DFT results

With r2SCAN+rVV10, we obtain for the etch step (*O)SiF3 + HCOOH(g) → *OH + SiF3(OCHO)(g) (HCOOH breaking the last Si-O back bond; once the site has reacted with 2 HF) on amorphous SiO2 with 4.1 OH per nm² (at the Si that starts bonded to F at 1.56, F at 1.57, F at 1.57 and O at 1.60 Å, whose 1.60 Å bond breaks, 1.45 nm² cell) (remark: one patch of a glass that a learned potential made; one site of one small amorphous model; the surface is metastable, as it has a lower form) a length of the new oxygen–hydrogen bond in the reaction product of 0.97 Å.